DFT results

LDA gives As substituting for Te (3-fold site) in GeBi2Te4 in R-3m (1 in 16) (remark: doubtful: it includes the strain energy of another functional's geometry) a substitutional energy of 0.73 eV.

PW91 predicts that the hexagonal trirubidium antimonide (0001) surface (16.7 Å film) has a CBM depth below vacuum of 0.80 eV. Measurements on Rb3Sb (cubic) find an electron affinity of 1.2 eV (p-type).

PET-MAD-S 1.6 (machine-learned potential) predicts that the WC-type tantalum(IV) carbide (11-20) surface in P-6m2, #187 (10.6 Å film) has a surface energy of 2.79 J m-2. Experiment gives TaC (phase not stated) a mean surface energy of 1.29 J/m² (1373 K).

PBE predicts that a (010) surface slab of Ge1 Pt2 Si1 (about 12 Å thick (on the ordered crystal's own axes)) has an a-axis length of 3.687 Å, a b-axis lattice constant of 5.749 Å, an average nearest-neighbour interatomic distance of 2.420 Å and a geometric thickness (center to center of the outermost atoms) of 10.69 Å.

PBE predicts that a 2D sheet of Pt1 S3 Se3 Sn2 in Cm, #8 (1 layer) (remark: doubtful) has a CBM depth below vacuum of 4.82 eV.

PW91 gives the C1 Ge3 Si2 (100) surface in Imm2, #44 (7.3 Å film) (remark: doubtful: the average over energy may be far from the value at the Fermi level itself, and can even change the other way) a N(E) within ~0.2 eV of EF of 0.157 states/eV per atom.

r2SCAN predicts that La1 Ni1 Si1 in I4_1md, #109 has an average volume per atom of 20.4 Å^3/atom.

LDA predicts that the neutral B self-interstitial (B(i)) in w-boron nitride (48-atom cell) has a total magnetization of the cell of 1 Bohr magnetons and a maximum local spin moment of 0.494 Bohr magnetons.

HSE06 gives the Pb1 S1 Se1 Zn1 (11-20) surface in P3m1, #156 (3.9 Å film) (remark: doubtful: the cells may differ in a second way, such as a distortion that only some of them made, so their differences needn't come from the stated change) a calculated direct band gap of 3.501 eV.

PBE+D3(BJ) predicts that a (0001) surface slab of trisilicon tetranitride (about 7 Å thick) has a VBM depth below vacuum of 5.77 eV.

PBE gives a sheet of TaSe2 a work function of 5.38 eV.

PET-OMat-S (machine-learned potential) predicts that magnesium germanium diarsenide in Pna2_1, #33 has a formation enthalpy of -0.26 eV per atom.

PBE+D3(BJ) gives Hf1 S1 Te1 in P3m1, #156 a N(E) within ~0.2 eV of EF of 0.222 states/eV per atom and a Fermi velocity averaged over the Fermi surface of 3.881 10⁵ m/s.

r²SCAN+rVV10 predicts that Si2 Ti1 Zr1 in Pmn2_1, #31 has a N(E) within ~0.4 eV of EF of 0.328 states/eV per atom.

PBEsol gives the Co1 Ru1 (001) surface in Cmcm, #63 (11.7 Å film) a work function of 5.15 eV.

LDA gives a 2D sheet of diantimony tritelluride in R-3m, #166 (1 layer) a calculated bandgap of 0.69 eV. Experimentally, bulk Sb2Te3 (R-3m) has a band gap of 0.3 eV (300 K).